Compound; Space group; Case; Functional; Result
La4Bi3Te; P2/c; -; DFT-PBEsol; volume per atom 34.6 Å³ per atom
TiVIr6; P-6m2; at 20 GPa; DFT (LDA); N(E) within ~0.2 eV of E_F 0.537 states/eV per atom